First-principles data

| Crystal | System | expt. | Functional | E_vac − E_F [eV] |
|---|---|---|---|---|
| orthorhombic PtSi | (0 0 1)-oriented surface, 5.9 Å film | PtSi (Pnma): work function 5.4 eV (approximate mid-value of reported values) | RPBE | 4.6 |
| MoVS4 | sheet | - | DFT (PBE) | 6.0 |